Calculated properties

tetragonal Bi$_2$CaRh (space group No. 129)
functional: r2SCAN+rVV10
imaginary part of the dielectric constant due to interband transitions at 0.5 eV: 34
imaginary part of the dielectric constant due to interband transitions at 0.75 eV: 25
imaginary part of the dielectric constant due to interband transitions at 1 eV: 46
imaginary part of the dielectric constant due to interband transitions at 1.25 eV: 22
imaginary part of the dielectric constant due to interband transitions at 1.5 eV: 15
imaginary part of the dielectric constant due to interband transitions at 2 eV: 15

cubic F$_{12}$Mn$_4$Sr (space group No. 229)
functional: r2SCAN+U
imaginary part of the dielectric constant due to interband transitions at 3 eV: 0.04
imaginary part of the dielectric constant due to interband transitions at 5 eV: 0.03

orthorhombic Ag$_2$Al$_{10}$Sr (space group No. 69)
functional: DFT-r2SCAN
imaginary part of the dielectric constant due to interband transitions at 0.5 eV: 167
imaginary part of the dielectric constant due to interband transitions at 0.75 eV: 103
imaginary part of the dielectric constant due to interband transitions at 1 eV: 73
imaginary part of the dielectric constant due to interband transitions at 1.25 eV: 47
imaginary part of the dielectric constant due to interband transitions at 1.5 eV: 38
imaginary part of the dielectric constant due to interband transitions at 2 eV: 28

cubic H$_2$Yb
functional: DFT-r2SCAN
imaginary part of the dielectric constant due to interband transitions at 3 eV: 1.6
imaginary part of the dielectric constant due to interband transitions at 5 eV: 3.0

hexagonal Bi$_3$CZr$_5$ (space group No. 193)
functional: DFT-r2SCAN
imaginary part of the dielectric constant due to interband transitions at 0.5 eV: 58
imaginary part of the dielectric constant due to interband transitions at 0.75 eV: 43
imaginary part of the dielectric constant due to interband transitions at 1 eV: 28
imaginary part of the dielectric constant due to interband transitions at 1.25 eV: 29
imaginary part of the dielectric constant due to interband transitions at 1.5 eV: 23
imaginary part of the dielectric constant due to interband transitions at 2 eV: 22

YSc2AgO (space group P4/mmm)
functional: DFT-r2SCAN
imaginary part of the dielectric constant due to interband transitions at 3 eV: 7.5
imaginary part of the dielectric constant due to interband transitions at 5 eV: 7.3

rhombohedral Ir$_2$NiPd (space group No. 166)
functional: DFT-r2SCAN
imaginary part of the dielectric constant due to interband transitions at 0.5 eV: 198
imaginary part of the dielectric constant due to interband transitions at 0.75 eV: 117
imaginary part of the dielectric constant due to interband transitions at 1 eV: 72
imaginary part of the dielectric constant due to interband transitions at 1.25 eV: 46
imaginary part of the dielectric constant due to interband transitions at 1.5 eV: 35
imaginary part of the dielectric constant due to interband transitions at 2 eV: 22

tetragonal Pd$_3$PtSn$_4$Sr$_2$ (space group No. 115)
functional: DFT-r2SCAN
imaginary part of the dielectric constant due to interband transitions at 0.5 eV: 46
imaginary part of the dielectric constant due to interband transitions at 0.75 eV: 58
imaginary part of the dielectric constant due to interband transitions at 1 eV: 35
imaginary part of the dielectric constant due to interband transitions at 1.25 eV: 28
imaginary part of the dielectric constant due to interband transitions at 1.5 eV: 18
imaginary part of the dielectric constant due to interband transitions at 2 eV: 8.7

hexagonal AlN$_2$SnTi$_4$ (space group No. 187)
functional: DFT-r2SCAN
imaginary part of the dielectric constant due to interband transitions at 3 eV: 13
imaginary part of the dielectric constant due to interband transitions at 5 eV: 12

cubic LaPd$_3$S$_4$ (space group No. 223)
functional: DFT-r2SCAN
imaginary part of the dielectric constant due to interband transitions at 0.5 eV: 22
imaginary part of the dielectric constant due to interband transitions at 0.75 eV: 6.3
imaginary part of the dielectric constant due to interband transitions at 1 eV: 4.9
imaginary part of the dielectric constant due to interband transitions at 1.25 eV: 5.4
imaginary part of the dielectric constant due to interband transitions at 1.5 eV: 7.0
imaginary part of the dielectric constant due to interband transitions at 2 eV: 13

monoclinic Al$_4$Ca$_3$Mg$_2$ (space group No. 12)
functional: DFT-r2SCAN
imaginary part of the dielectric constant due to interband transitions at 3 eV: 15
imaginary part of the dielectric constant due to interband transitions at 5 eV: 3.1

La6GeSe3S2 (space group C2/m)
functional: r2SCAN+rVV10
imaginary part of the dielectric constant due to interband transitions at 0.5 eV: 36
imaginary part of the dielectric constant due to interband transitions at 0.75 eV: 12
imaginary part of the dielectric constant due to interband transitions at 1 eV: 4.7
imaginary part of the dielectric constant due to interband transitions at 1.25 eV: 3.6
imaginary part of the dielectric constant due to interband transitions at 1.5 eV: 4.2
imaginary part of the dielectric constant due to interband transitions at 2 eV: 4.7

tetragonal GaSn$_4$Sr$_2$Zn$_3$ (space group No. 115)
functional: DFT-r2SCAN
imaginary part of the dielectric constant due to interband transitions at 3 eV: 22
imaginary part of the dielectric constant due to interband transitions at 5 eV: 4.8

MgAu8Al2 (space group C2/m)
functional: DFT-r2SCAN
imaginary part of the dielectric constant due to interband transitions at 3 eV: 8.2
imaginary part of the dielectric constant due to interband transitions at 5 eV: 4.4

cubic BaCuMg$_3$ (space group No. 221)
functional: DFT-r2SCAN
imaginary part of the dielectric constant due to interband transitions at 0.5 eV: 22
imaginary part of the dielectric constant due to interband transitions at 0.75 eV: 18
imaginary part of the dielectric constant due to interband transitions at 1 eV: 19
imaginary part of the dielectric constant due to interband transitions at 1.25 eV: 21
imaginary part of the dielectric constant due to interband transitions at 1.5 eV: 23
imaginary part of the dielectric constant due to interband transitions at 2 eV: 22

NbW2Ir3 (space group P4/mmm)
functional: DFT-r2SCAN
imaginary part of the dielectric constant due to interband transitions at 3 eV: 24
imaginary part of the dielectric constant due to interband transitions at 5 eV: 15

monoclinic NbNi$_6$Zn$_5$ (space group No. 10)
functional: DFT-r2SCAN
imaginary part of the dielectric constant due to interband transitions at 3 eV: 15
imaginary part of the dielectric constant due to interband transitions at 5 eV: 8.3

tetragonal CuGeNb (space group No. 139)
functional: DFT-r2SCAN
imaginary part of the dielectric constant due to interband transitions at 3 eV: 17
imaginary part of the dielectric constant due to interband transitions at 5 eV: 10

cubic CuGaPtRh (space group No. 216)
functional: DFT-r2SCAN
imaginary part of the dielectric constant due to interband transitions at 3 eV: 13
imaginary part of the dielectric constant due to interband transitions at 5 eV: 6.3

MoMnIr2 (space group P4/mmm)
functional: DFT-r2SCAN
imaginary part of the dielectric constant due to interband transitions at 0.5 eV: 36
imaginary part of the dielectric constant due to interband transitions at 0.75 eV: 31
imaginary part of the dielectric constant due to interband transitions at 1 eV: 31
imaginary part of the dielectric constant due to interband transitions at 1.25 eV: 34
imaginary part of the dielectric constant due to interband transitions at 1.5 eV: 41
imaginary part of the dielectric constant due to interband transitions at 2 eV: 46

Sc3IrZn3Ge2 (space group P-62m)
functional: DFT-r2SCAN
imaginary part of the dielectric constant due to interband transitions at 3 eV: 17
imaginary part of the dielectric constant due to interband transitions at 5 eV: 8.6

orthorhombic Nb$_2$Pd$_2$Pt (space group No. 71)
functional: DFT-r2SCAN
imaginary part of the dielectric constant due to interband transitions at 3 eV: 22
imaginary part of the dielectric constant due to interband transitions at 5 eV: 12

tetragonal In$_6$Pt$_4$Sr (space group No. 121)
functional: DFT-r2SCAN
imaginary part of the dielectric constant due to interband transitions at 0.5 eV: 14
imaginary part of the dielectric constant due to interband transitions at 0.75 eV: 11
imaginary part of the dielectric constant due to interband transitions at 1 eV: 9.7
imaginary part of the dielectric constant due to interband transitions at 1.25 eV: 9.5
imaginary part of the dielectric constant due to interband transitions at 1.5 eV: 17
imaginary part of the dielectric constant due to interband transitions at 2 eV: 20

hexagonal Ga$_3$Mn$_2$Ti$_3$ (space group No. 189)
functional: DFT-r2SCAN
imaginary part of the dielectric constant due to interband transitions at 0.5 eV: 53
imaginary part of the dielectric constant due to interband transitions at 0.75 eV: 46
imaginary part of the dielectric constant due to interband transitions at 1 eV: 45
imaginary part of the dielectric constant due to interband transitions at 1.25 eV: 34
imaginary part of the dielectric constant due to interband transitions at 1.5 eV: 35
imaginary part of the dielectric constant due to interband transitions at 2 eV: 21